Calculations on the (100) surface of Pt2Pd3 intermetallic (C2/m, No. 12) (8.1 Å film) with WC yield an average DOS within approximately ±0.2 eV of the Fermi level of 2.061 states/eV per atom.

Calculations on α-molybdenum disilicide (001) (7.8 Å film) with PBE yield an average DOS within approximately ±0.2 eV of the Fermi level of 0.468 states/eV per atom.

Calculations on zirconium carbosulfide MAX phase (11-20) (8.5 Å film) with r2SCAN yield an average DOS within approximately ±0.2 eV of the Fermi level of 0.443 states/eV per atom.

Calculations on the (11-20) surface of NbGaC2 (P-3m1) (7.0 Å film) with PBEsol yield an average DOS within approximately ±0.2 eV of the Fermi level of 0.255 states/eV per atom.

Calculations on GaSn intermetallic (P6_3/mmc, No. 194) with LDA yield an average DOS within approximately ±0.2 eV of the Fermi level of 0.486 states/eV per atom and a ⟨v_F⟩ of 10.93 10⁵ m/s.

With PBEsol+D3(BJ)+SOC, we obtain for LiGeSi (R3m) an average DOS within approximately ±0.2 eV of the Fermi level of 0.288 states/eV per atom and a ⟨v_F⟩ of 7.585 10⁵ m/s.

Calculations on Co2Pd intermetallic (Immm, No. 71) with PW91 yield an average DOS within approximately ±0.2 eV of the Fermi level of 1.105 states/eV per atom, a ⟨v_F⟩ of 2.884 10⁵ m/s, a spin polarisation in the vicinity of the Fermi level of -76.23 % and a largest on-site spin moment of 1.802 μ_B.

Calculations on a (110) film of iron mononitride (FeN) (about 9 Å thick, with Mn for the outermost Fe) with LDA yield an average DOS within approximately ±0.2 eV of the Fermi level of 0.511 states/eV per atom.

Calculations on the (001) surface of MnP-type NiSi (Pnma) (8.4 Å film) with WC yield an average DOS within approximately ±0.2 eV of the Fermi level of 0.471 states/eV per atom.

With RPBE, we obtain for W4BO (I-4m2, No. 119) an average DOS within approximately ±0.2 eV of the Fermi level of 0.454 states/eV per atom.

Calculations on the (111) surface of gold (Au) (7.1 Å film) with WC yield an average DOS within approximately ±0.2 eV of the Fermi level of 0.323 states/eV per atom.

Calculations on TiHfCN (11-20) (R3m, No. 160) (6.3 Å film) with PBE (remark: doubtful) yield an average DOS within approximately ±0.2 eV of the Fermi level of 0.400 states/eV per atom.

With revPBE, we obtain for ordered Hf0.5Zr0.5N (C2/m, No. 12) an average DOS within approximately ±0.2 eV of the Fermi level of 0.312 states/eV per atom.

With r2SCAN, we obtain for CSi3 (11-20) (P3m1, No. 156) (5.1 Å film) an average DOS within approximately ±0.2 eV of the Fermi level of 0.108 states/eV per atom.

With r2SCAN, we obtain for the (11-20) surface of titanium niobium molybdenum nitride (TiNb2MoN4) (P-6m2, No. 187) (4.4 Å film) an average DOS within approximately ±0.2 eV of the Fermi level of 0.464 states/eV per atom.

Calculations on the (010) surface of titanium tantalum silicide (TiTaSi4) (Amm2, No. 38) (3.6 Å film) with PBE yield an average DOS within approximately ±0.2 eV of the Fermi level of 0.993 states/eV per atom.

Calculations on ordered Ta0.5Nb0.5 (100) (P2_1/m, No. 11) (5.6 Å film) with PBEsol yield an average DOS within approximately ±0.2 eV of the Fermi level of 1.272 states/eV per atom.

Calculations on the (100) surface of SrAgNiAs2 (I-4m2) (4.3 Å film) with r2SCAN (remark: doubtful) yield an average DOS within approximately ±0.2 eV of the Fermi level of 0.343 states/eV per atom.

Calculations on the (110) surface of cadmium selenide (CdSe) (Fm-3m, No. 225) (9.9 Å film) with LDA yield an average DOS within approximately ±0.2 eV of the Fermi level of 0.226 states/eV per atom.

With rev-vdW-DF2, we obtain for the (001) surface of Ti2Pd3 intermetallic (Cmcm, No. 63) (4.6 Å film) an average DOS within approximately ±0.2 eV of the Fermi level of 0.902 states/eV per atom.

With r2SCAN, we obtain for a (0001) film of silver (Ag) (about 10 Å thick, with In for the outermost Ag) (remark: doubtful) an average DOS within approximately ±0.2 eV of the Fermi level of 0.355 states/eV per atom.

With revPBE, we obtain for CsCl-type LiPb an average DOS within approximately ±0.2 eV of the Fermi level of 0.341 states/eV per atom and a ⟨v_F⟩ of 14.03 10⁵ m/s.

With LDA, we obtain for the (11-20) surface of Hf2Zr2C3N (R-3m) (6.5 Å film) an average DOS within approximately ±0.2 eV of the Fermi level of 0.355 states/eV per atom.

With LDA, we obtain for a sheet of niobium tungsten sulfide (NbW3S8) (Cm, No. 8) (2 layers) an average DOS within approximately ±0.2 eV of the Fermi level of 0.320 states/eV per atom.

Calculations on Ti2HfCN2 (110) (I4/mmm, No. 139) (4.4 Å film) with PBE yield an average DOS within approximately ±0.2 eV of the Fermi level of 0.488 states/eV per atom.

Calculations on NbWC (P3m1) with LDA yield an average DOS within approximately ±0.2 eV of the Fermi level of 0.360 states/eV per atom and a ⟨v_F⟩ of 6.293 10⁵ m/s.

With PBE, we obtain for a sheet of bismuth tantalum sulfide (BiTaS4) (Cm, No. 8) (1 layer) an average DOS within approximately ±0.2 eV of the Fermi level of 0.262 states/eV per atom.

Calculations on Hf3C2N (Immm, No. 71) with PBEsol yield an average DOS within approximately ±0.2 eV of the Fermi level of 0.182 states/eV per atom.

Calculations on a sheet of Hf2VSe6 (C2/m) (2 layers) with PBE+D3(BJ) yield an average DOS within approximately ±0.2 eV of the Fermi level of 0.468 states/eV per atom, a spin polarisation in the vicinity of the Fermi level of 79.93 % and a largest on-site spin moment of 1.214 μ_B.

Calculations on the (110) surface of MgAg2La intermetallic (Fm-3m, No. 225) (7.6 Å film) with revPBE yield an average DOS within approximately ±0.2 eV of the Fermi level of 0.696 states/eV per atom.

With r2SCAN, we obtain for the (001) surface of tantalum tungsten silicide (Ta2WSi6) (C222, No. 21) (13.0 Å film) an average DOS within approximately ±0.2 eV of the Fermi level of 0.546 states/eV per atom.

Calculations on the (110) surface of β-brass (CuZn) (Pm-3m, No. 221) (6.2 Å film) with PBEsol yield an average DOS within approximately ±0.2 eV of the Fermi level of 0.377 states/eV per atom.